Simulation summary

Crystal	Symmetry	System	Theory	Remark	Result
Be/Ge co-doped zinc-blende GaN (16.7% Be and 16.7% Ge, as fractions of cation sites)	-	stress-free, one quasi-random Ga32Be8Ge8N48 cell	DFT-r2SCAN	not checked against measurements	unit-cell edge length a 4.406 Å
surface reaction Si3H8* → SiH3SiHSiH3* + H* on silicon-terminated NiSi2(111) precovered with 1.7 PF3/nm²	-	1.15 nm² cell	optB88-vdW//rev-vdW-DF2	the same calculation in rev-vdW-DF2 missed its lab check on clean surfaces' barriers	forward activation barrier from the adsorbed reactant 0.68 eV; apparent activation barrier, referenced to the gas-phase reactant -0.09 eV
rhombohedral perovskite LaAlO3	-	(V_O–Mg_Al) defect complex, charge -1, atom: Al with 5 O at 1.91 Å, 1.9 Å from the defect	r2SCAN ΔSCF	such values missed their lab check, which had only other elements	Al 2p core-level binding energy shift from the defect-free crystal -0.67 eV; initial-state component of the aluminum 2p XPS chemical shift, referenced to the defect-free host -0.11 eV; final-state relaxation contribution to the Al 2p BE shift from the perfect-lattice value -0.56 eV
tetragonal HfSiO4	I41/amd	(Y_Hf–N_O) defect complex, charge 0, spin 1, about Cs symmetry, nucleus: Y with 7 O at 2.19 to 2.38 Å and 1 N at 2.68 Å, part of the defect, 2.68 Å from the atom with the most spin	PBEsol on HSE06 geometries	the isotropic part lacks core polarization	isotropic HFCC of ⁸⁹Y 1.12 MHz; axial component b of the ⁸⁹Y hyperfine tensor (where A∥ = a + 2b) -1.21 MHz
diffusion of the pair of substitutional As and a vacancy on Si sites along the (113) twin boundary in C54 TiSi2	-	with a the shortest axis and c the longest	RPBE	not checked against measurements	Em along [1-10] 1.16 eV; Em in the plane, perpendicular to [1-10] 1.47 eV; minimum migration barrier over directions, relative to the bulk value 0.46 eV; migration barrier in the easiest direction minus the bulk's, plus the segregation energy -1.24 eV
O vacancy with 2 added H atoms near the amorphous La2O3/amorphous SiO2 interface	-	1.8 Å into the amorphous La2O3 from interface 1	DFT-r2SCAN	one site in one model; the defect moves or rebonds away from this site; a lower structure may be missing; the passivant doesn't stay bonded at the defect; an unsure charge correction; its depth differs with its charge; not checked against measurements	defect passivation energy, H2 molecule reference, mid-gap Fermi level of amorphous La2O3 (negative = energy released) -0.78 eV
diamond-cubic Ge	Fd-3m	(O_i–S_Ge) defect complex, at the measured lattice, charge +2, Cs symmetry, local vibrational mode: the 3rd highest of 3	DFT-HSE06	-	harmonic frequency calculated in the 64-atom host supercell with one k-point 314 cm⁻¹
N_O with added H near the a-Al2O3/a-InGaZnO4 interface	-	6.5 Å into the amorphous InGaZnO4 from interface 1	DFT-r2SCAN	one site in one model; one charge is only metastable; the glass itself may hold the carrier; the passivant doesn't stay bonded at the defect; includes a wider rearrangement of the stack; the same calculation in HSE06 missed its lab check	(+2/+1) charge transition level above the VBM of amorphous InGaZnO4 1.90 eV
4H-SiC	P63mc	(C_i–P_C) defect complex, on the hexagonal site of C, net spin 0 μB at charge +1 and 1 μB at charge 0	DD-r2SCAN + one-dimensional multiphonon theory with HSE06 coupling	may be a broken-symmetry spin state; it has rearranged away from the named sites; the carrier moves to other atoms on the way, and a lower barrier may exist; such values missed their lab check badly, and real capture can be far faster	direct multiphonon hole capture cross-section at room temperature, charge state 0 2.7e-21 cm²
[Bi(C4H3O6)(H2O)3](aq)	-	roughly octahedral, singlet, ligand bound by 1 alcohol O and 2 carboxyl O, protonated at alcohol O; ligand, in any protonation state: L-tartrate	ωB97M-V/SMD//B3LYP-D4 with 12 explicit outer waters	-	net intrinsic atomic orbital charge of the outer-sphere water molecules 0.01 e
a W vacancy near the interface of amorphous Al2O3 on monolayer WSe2	-	3.2 Å into the monolayer WSe2 from interface 2, at a site bonded to 6 Se	HSE06+D3(BJ)	one site in one model; includes a wider rearrangement of the stack; the carrier is trapped on other atoms nearby; not converged with the cell's size; a broken-symmetry spin state; this method missed its lab check; includes rebonding	ΔQ (-1/-3) 8.5 amu^½ Å
amorphous indium-gallium oxide (1:5 In:Ga)	-	O atom (neighbours Ga at 1.86 Å (which has 4 O), Ga at 1.90 Å (4 O), In at 2.09 Å (5 O); 2.36 Å from the defect) at an O vacancy holding one H (charge +1; as H on metal; the missing O was bonded to 1 In and 2 Ga; nearest metals Ga at 1.7 Å, In at 2.1 Å, Ga at 2.3 Å, Ga at 3.2 Å and Ga at 3.4 Å)	LAK on r2SCAN geometries	such values missed their lab check; a learned potential made the glass	nuclear quadrupole coupling constant C_Q of ¹⁷O 5.93 MHz; quadrupole asymmetry parameter η 0.32
dissociation step *(CH3)2NNH2 → *N(CH3)2 + *NH2 on Cl/Mo(110) with 8.0 Cl atoms per nm² already on the surface	-	1.12 nm² cell	harmonic transition-state theory on rev-vdW-DF2	this method missed its lab check on clean surfaces' barriers; the layer rearranges into a higher form than its reference, and a lower one may exist; the barrier may be too high, as the path starts above the reactants' lowest state; may be too fast, as any rise to the separated fragments isn't counted	log10 of the forward rate constant in s⁻¹ at 200 °C 4.0; log10 of the forward rate constant in s⁻¹ at 300 °C 5.5; log10 of the forward rate constant in s⁻¹ at 400 °C 6.5
amorphous Al3O3N	-	reaction Al-O + HCl → Al-Cl + H-O of one molecule with one Al-O bond, at one 1.76 Å bond picked as typical, with the attacked Al bonded to 2 O and 2 N, and the leaving O to 3 Al at angles of 93° and 137° to the bond	r2SCAN+rVV10	barely checked against measurements; a learned potential made the glass; other bonds change too; probably about 0.2 eV too low, to judge by coupled cluster on molecules; the search is unsure in glasses with a metal; the attacked bond doesn't fully break	saddle-point energy (isolated molecule + pristine glass taken as zero) 3.64 eV; ΔE‡ relative to the molecule's lowest minimum beside the bond 0.09 eV
adsorbed Ag monomer at a type-B step (triangular microfacet) on Hf(0001)	-	-	RPBE	the same calculation in r2SCAN+rVV10 missed its lab check on barriers; the program warned about an electronic state	downhill hopping barrier across the step, from the upper edge 0.572 eV; ES barrier for descent by hopping, E_saddle(step) − E_saddle(terrace) 0.533 eV
monoclinic ZrO2	P21/c	Ag on Zr's site, charge -2, spin 1/2, about C1 symmetry, nucleus: O with 3 Zr at 2.15 to 2.23 Å and 1 Ag at 2.21 Å, 2.21 Å from the atom with the most spin	r2SCAN on HSE06 geometries	-	eQV_zz/h at the ¹⁷O nucleus -2.05 MHz; site spin magnetisation (Voronoi-cell integration) 0.126 electrons
Ga2O3 with an amorphous structure	-	O atom (bonded to 3 Ga at 1.85 to 2.00 Å) (the lower in coupling of 2 such), defect-free, quenched sample 5	r2SCAN with semicore states	such values missed their lab check; a learned potential made the glass	nuclear quadrupole coupling constant C_Q of ¹⁷O 5.10 MHz
hydroxylated m-HfO2(-111) with terminal and bridging OH coverages of 2.3 and 2.3 nm⁻²	-	Br atom (in Br3Si; bonded to Si) of reacted SiBr4 (split into Br3Si (on Hf and O) and Br (on Hf)), coverage 0.76 per nm²	PBEsol ΔSCF on r2SCAN+rVV10 geometries	its lab check passed, but had no case like this; other products may be lower	binding energy Eb of the bromine 3d5/2 level with respect to the vacuum level of the surface without adsorbates (calibrated to one measured line) 73.92 eV
corundum (Al2O3)	-	Pt_i, in the lowest form on its migration path	DFT-r2SCAN	a rival form or path lies close; not checked against measurements	defect relaxation volume in charge state +2 at EF = E_VBM 23.2 Å³; relaxation volume in charge state +2 with the Fermi level at the conduction band minimum 39.1 Å³
amorphous gallium-zinc oxide (1:2 Ga:Zn)	-	O atom (bonded to 1 Ga and 2 Zn; to 2 Ga and 1 Zn without the defect; 2.31 Å from the defect) at interstitial H (charge -1; as a hydroxyl; nearest metals Ga at 2.4 Å, Zn at 2.4 Å, Zn at 2.5 Å, Zn at 2.6 Å and Zn at 2.7 Å)	DFT-r2SCAN	not checked against measurements; a learned potential made the glass; metals trap two of the electrons, and in HSE06 such forms are almost never as stable as charge +1; without the cell's charged background, about 0.2 eV higher per unit of positive charge; with the core hole its sign may differ	initial-state contribution to the O 1s binding energy shift from the average over O atoms in the defect-free film -0.30 eV; initial-state ΔBE(O 1s) vs. the same atom without the defect 0.33 eV
pre-reactive complex in the gas-phase reaction of ReF6 with HN(CH3)2 forming Re(N(CH3)2)F5 and HF	-	doublet	PW6B95-D3(BJ)//ωB97X-D3(BJ)	not checked against measurements; strong spin-orbit coupling is left out	ΔH(298 K) relative to separated reactants -82.9 kJ/mol
hydroxylated α-cristobalite SiO2(101) (single silanols, 4.9 OH/nm²)	-	band of the rock of CH3 bonded to N (the 2nd highest in wavenumber of 4 such; one mode per cell) at the reacting site after the step Hf-O-H* + SiH(NMe2)3 → Hf-O-SiH(NMe2)2* + HNMe2 (earlier: HfCl4 binds at O-H and loses Cl as HCl, then H2O replaces the grafted group's Cl with OH, releasing HCl (three times)), 1.6 nm² cell	rev-vdW-DF2	not checked against measurements; the product may have lower forms	infrared band strength per cell for out-of-plane polarisation 4.6 km/mol
wurtzite AlN	P63mc	P_Al, charge -2, Cs symmetry	PBEsol at r2SCAN's lattice	-	interatomic distance d_P–N from the defect P, averaged over 2 adjacent N atoms 1.845 Å
bare Rh(111) slab	-	Cl atom (bonded to 3 Rh of the surface; one of 2 alike) of reacted GaCl3 (split into ClGa (on Rh) and 2 × Cl (on Rh)), coverage 1.01 per nm²	RPBE ΔSCF on r2SCAN+rVV10 geometries	its lab check passed, but had no case like this; other products may be lower	Cl 2p3/2 BE (vs. EF, one-point calibration to experiment) 198.70 eV